Simulation summary

Crystal  Symmetry  Case  Functional  Remark  Result
bare (111)-oriented palladium surface  -  Cl atom (in Cl2Si; bonded to Si; one of 2 alike) of reacted SiH2Cl2 (split into Cl2Si (on Pd) and 2 × H (on Pd)), areal coverage of 0.95 per square nanometer  r2SCAN ΔSCF on r2SCAN+rVV10 geometries  its lab check passed, but had no case like this; other products may be lower  core-level Cl 2p3/2 binding energy (from the Fermi level, calibrated to one measured line) 198.65 eV
splitting of chemisorbed CH3CH(CH2)CH3 into adsorbed CH3C(CH2)CH3 and a hydrogen adatom on Al-terminated NiAl(100)  -  -  optB88-vdW//rev-vdW-DF2  not checked against measurements  reaction energy (each species adsorbed separately) -0.36 eV
amorphous Ga-Zn oxide (Ga:Zn = 1:5)  -  Ga atom (neighbours O at 1.90, 1.91, 1.92, 1.94 and 2.16 Å; nearest metal Zn at 2.75 Å; 4.41 Å from the defect) at an O vacancy (charge +1; the missing O was bonded to 1 Ga and 3 Zn; nearest metals Ga at 1.7 Å, Zn at 2.0 Å, Zn at 2.6 Å, Zn at 2.8 Å and Ga at 3.2 Å)  r2SCAN  a learned potential made the glass; this form is never the stable one in HSE06  net s spin on the atom (in its PAW sphere) 0.001 electrons; net p spin on the atom (in its PAW sphere) 0.002 electrons; net d spin on the atom (in its PAW sphere) 0.001 electrons
HfZrO4  Pc  N on O's site next to Y on Zr's site, polar orthorhombic phase, Hf and Zr in alternate (001) planes, charge +3, spin 1/2, on the O site with 1 Hf and 2 Zr at a mean 2.11 Å, about C1 symmetry, nucleus: Hf with 6 O at 1.98 to 2.24 Å and 1 N at 2.25 Å, 2.25 Å from the atom with the most spin  PBEsol on HSE06 geometries  the isotropic part lacks core polarization  isotropic ¹⁷⁷Hf hyperfine coupling a -8.38 MHz; axial ¹⁷⁷Hf hyperfine coupling b (A∥ = a + 2b) 5.03 MHz